Simulation summary

GGA-PBE gives La2CuSnO6 (R-3) a DOS within ~0.2 eV of EF of 0.299 states/eV per atom, a spin polarization ratio near the Fermi energy of -99.12 % and a max. atomic spin moment ms of 0.616 Bohr magnetons.
DFT-LDA predicts that FeTe (P4/nmm) (lattice parameters set to FeSe values) has a DOS within ~0.2 eV of EF of 0.851 states/eV per atom, an average electron speed at the Fermi level of 2.972 10⁵ m/s, a spin polarization ratio near the Fermi energy of -19.35 % and a max. atomic spin moment ms of 1.858 Bohr magnetons.